{"compound": "Ba₂CaSnS₄", "space_group": "P2/m", "method": "r2SCAN+SOC", "valence-band spin splitting [meV]": 0.00, "spin-splitting parameter α of the valence band [eV Å]": 0.00, "conduction band spin-splitting energy [meV]": 0.00, "spin-splitting strength α in the conduction band [eV Å]": 0.00}
{"compound": "Sc6Sb2TeSe3", "space_group": "C2/m", "method": "r²SCAN", "occupation n_5s per Te atom": 1.7, "centroid of the occupied Te 5s PDOS (E_F = 0) [eV]": -12.63, "occupation n_5p per Te atom": 4.7, "centroid of the occupied Te 5p PDOS (E_F = 0) [eV]": -4.19, "occupation n_4p per Se atom": 4.7, "centroid of the occupied Se 4p PDOS (E_F = 0) [eV]": -5.23}
{"compound": "C17H13ClO6", "space_group": "P-1", "method": "HSE", "calculated min. direct gap [eV]": 4.96, "calculated E_g (with SOC) [eV]": 4.94}
{"compound": "Mg₃Si₆P₈", "space_group": "P4₃32", "method": "r²SCAN", "mean net atomic charge of Mg from Bader analysis [e]": 1.63, "mean net atomic charge of Si from Bader analysis [e]": 1.53, "mean net atomic charge of P from Bader analysis [e]": -1.76}
{"compound": "GdAg₂Zn₃", "space_group": "P6/mmm", "method": "r²SCAN", "avg. Bader vol. (Gd) [Å³]": 19.1, "avg. Bader vol. (Ag) [Å³]": 19.6, "avg. Bader vol. (Zn) [Å³]": 16.8}
{"compound": "CePmCl₅", "space_group": "P2₁/m", "method": "r2SCAN+U", "remark": "4f levels left out", "calculated E_gap [eV]": 0.5}
{"compound": "Sr2NiRhGa4", "space_group": "Amm2", "method": "r²SCAN", "interband imaginary permittivity ε″ at 0.5 eV": 79, "interband imaginary permittivity ε″ at 0.75 eV": 46, "interband imaginary permittivity ε″ at 1 eV": 32, "interband imaginary permittivity ε″ at 1.25 eV": 25, "interband imaginary permittivity ε″ at 1.5 eV": 18, "interband imaginary permittivity ε″ at 2 eV": 9.3}
{"compound": "NaCu3TiS4", "space_group": "P-43m", "method": "HSE", "calculated min. direct gap [eV]": 3.14, "calculated E_g (with SOC) [eV]": 2.69}
{"compound": "CsLiVCl₆", "space_group": "P312", "method": "r2SCAN+U+rVV10", "nearest-neighbour bond length d(V–Cl) [angstrom]": 2.32, "nearest-neighbour bond length d(Li–Cl) [angstrom]": 2.50, "nearest-neighbour bond length d(Cs–Cl) [angstrom]": 3.41}
{"compound": "HfRhP", "space_group": "P2₁/m", "method": "r²SCAN", "g(E_F) [per eV per atom]": 0.25}
{"compound": "Sr3In2O5F2", "space_group": "I4/mmm", "method": "r²SCAN", "m_n* parallel to the (001) plane [m0]": 0.30, "electron effective mass m_e* along the c direction [m0]": 0.55}
{"compound": "AuCrGeS₃", "space_group": "Cmcm", "method": "r²SCAN", "splitting between the top valence band and the next same-spin band [eV]": 0.00}
{"compound": "ZrTiB4", "space_group": "P6/mmm", "method": "r²SCAN", "volume-normalised absorption cross-section of a small spherical particle in water over 400–700 nm [μm²/μm³]": 15, "volume-normalised absorption cross-section of a small spherical particle in water over 700–1350 nm [μm²/μm³]": 4.4}
{"compound": "LaAgTeS", "space_group": "R3̄m", "method": "HSE", "calculated min. direct gap [eV]": 2.57, "calculated E_g (with SOC) [eV]": 2.18, "calculated E_g^dir (with SOC) [eV]": 2.33}
{"compound": "LiFe2OF5", "space_group": "Pc", "method": "r2SCAN+U", "average volume per atom [Å^3/atom]": 11}
{"compound": "BaPd₆In₄", "space_group": "P6̄m2", "method": "r²SCAN", "modulus of elasticity in shear [GPa]": 21.1, "modulus of elasticity in tension [GPa]": 59.3, "Poisson's ratio (μ)": 0.40, "crystal density [g/cm^3]": 9.28, "bulk modulus −V(∂P/∂V) [GPa]": 101, "Ranganathan–Ostoja-Starzewski anisotropy index": 0.19}
{"compound": "Ni₂PdSe₂", "space_group": "I4/mmm", "method": "r²SCAN", "main component V_zz of the EFG tensor at Ni [×10²¹ V/m²]": 2.98, "(V_xx − V_yy)/V_zz at the Ni site": 0.54, "modulus of the nickel nuclear quadrupole coupling e²Qq/h [MHz]": 11.7, "maximum nickel nuclear quadrupole resonance (NQR) frequency [MHz]": 6.11}
{"compound": "Zr₃Pt₃As₄", "space_group": "I4̄3d", "method": "r²SCAN", "stiffness matrix element C11 [GPa]": 231, "stiffness matrix element C12 [GPa]": 114, "stiffness matrix element C44 [GPa]": 37.2}
{"compound": "Ti₂NbAl₃", "space_group": "Cmmm", "method": "r²SCAN", "reflectivity at 450 nm [%]": 50, "reflectivity at 550 nm [%]": 50, "reflectivity at 633 nm [%]": 51, "reflectivity at 650 nm [%]": 51}
{"compound": "Na₇Al₃O₈", "space_group": "P1̄", "method": "r²SCAN", "stiffness matrix element C45 [GPa]": 0.8, "stiffness matrix element C46 [GPa]": -2.3, "stiffness matrix element C56 [GPa]": -2.9}
{"compound": "Ra₂AuInO₄", "space_group": "P4/mmm", "method": "r2SCAN shifted to the HSE06 gap", "n_⊥c (λ = 589 nm)": 2.11, "refractive index n in the crystallographic c direction at λ = 589 nm": 2.24}
{"compound": "Sr2PtAg3", "space_group": "Cm", "method": "r²SCAN", "interband imaginary permittivity ε″ at 0.5 eV": 50, "interband imaginary permittivity ε″ at 0.75 eV": 24, "interband imaginary permittivity ε″ at 1 eV": 17, "interband imaginary permittivity ε″ at 1.25 eV": 15, "interband imaginary permittivity ε″ at 1.5 eV": 14, "interband imaginary permittivity ε″ at 2 eV": 17}
{"compound": "C10H16Cl2N2O4", "space_group": "P21/c", "method": "r2SCAN+SOC", "valence-band spin splitting [meV]": 0.00, "spin-splitting parameter α of the valence band [eV Å]": 0.00, "conduction band spin-splitting energy [meV]": 0.00, "spin-splitting strength α in the conduction band [eV Å]": 0.00}
{"compound": "LiSrAs", "space_group": "Pnma", "method": "r²SCAN", "r2SCAN band gap before spin-orbit correction [eV]": 1.50}
{"compound": "Cs₃ScCl₆", "space_group": "C2/c", "method": "r2SCAN+rVV10", "energy offset between the first and second valence bands [eV]": 0.00}
{"compound": "MgZnIn", "space_group": "P6₃/mmc", "method": "r²SCAN", "mean net atomic charge of Mg from Bader analysis [e]": 1.51, "mean net atomic charge of Zn from Bader analysis [e]": -0.65, "mean net atomic charge of In from Bader analysis [e]": -0.85}
{"compound": "ScMgZr4", "space_group": "P21/m", "method": "r²SCAN", "main component V_zz of the EFG tensor at Sc [×10²¹ V/m²]": 1.38, "(V_xx − V_yy)/V_zz at the Sc site": 0.90, "modulus of the scandium nuclear quadrupole coupling e²Qq/h [MHz]": 7.37, "maximum scandium nuclear quadrupole resonance (NQR) frequency [MHz]": 1.44, "main component V_zz of the EFG tensor at Mg [×10²¹ V/m²]": 0.79, "(V_xx − V_yy)/V_zz at the Mg site": 0.69}
{"compound": "SrCaIrO₆", "space_group": "P3̄1c", "method": "r²SCAN", "site-projected magnetic moment of Ir [μ_B]": 0.39, "site-projected magnetic moment of O [μ_B]": 0.05}
{"compound": "La₄InSi", "space_group": "P2₁/m", "method": "r²SCAN", "net spin moment [Bohr magnetons per atom]": 0.1}
{"compound": "NiCuAl", "space_group": "P6₃/mmc", "method": "r²SCAN", "mean net atomic charge of Ni from Bader analysis [e]": -1.42, "mean net atomic charge of Cu from Bader analysis [e]": -0.34, "mean net atomic charge of Al from Bader analysis [e]": 1.77}
{"compound": "FrAlTe2", "space_group": "C2/c", "method": "r2SCAN+rVV10", "E_f [eV/atom]": -1.0}
{"compound": "Ba4AuSi22", "space_group": "Ama2", "method": "r²SCAN", "occupation n_5p per Ba atom": 6.0, "centroid of the occupied Ba 5p PDOS (E_F = 0) [eV]": -14.54, "occupation n_5d per Au atom": 9.6, "centroid of the occupied Au 5d PDOS (E_F = 0) [eV]": -5.80, "occupation n_3p per Si atom": 3.0, "centroid of the occupied Si 3p PDOS (E_F = 0) [eV]": -4.52}